Computed values

2-atom gold cluster on oxygen-covered Mo(110) (1/2 monolayer, three-fold hollows, 2×1), most stable three-dimensional or standing geometry / r2SCAN+rVV10 / shortest Au-Au internuclear distance in the cluster: 2.50 Å / minimum distance to surface Mo atoms: 2.68 Å / Q<sub>Bader</sub> of the cluster: -0.50 e / Hirshfeld net spin population N↑ − N↓ of the cluster: 0.0 μB / cluster adhesion energy referenced to the unrelaxed gas-phase cluster in its supported shape (positive means bound): 2.92 eV
4-atom Au nanocluster on bare Si-Co-Si-terminated CoSi<sub>2</sub>(111), most stable three-dimensional or standing geometry / r2SCAN+rVV10 / shortest Au-Au internuclear distance in the cluster: 2.67 Å / minimum distance to surface Co atoms: 2.49 Å / Q<sub>Bader</sub> of the cluster: -0.98 e / Hirshfeld net spin population N↑ − N↓ of the cluster: 0.0 μB / cluster adhesion energy referenced to the unrelaxed gas-phase cluster in its supported shape (positive means bound): 9.34 eV
a 2-atom Au cluster on β-Si3N4(10-10) with 4.5 NH2 and 4.5 NH per nm², lowest heaped or upright form / r2SCAN+rVV10 (remark: may include a change of the surface itself) / shortest Au-Au internuclear distance in the cluster: 2.49 Å / minimum distance to surface N atoms: 2.12 Å / Q<sub>Bader</sub> of the cluster: -0.24 e / Hirshfeld net spin population N↑ − N↓ of the cluster: 0.0 μB / cluster adhesion energy referenced to the unrelaxed gas-phase cluster in its supported shape (positive means bound): 2.10 eV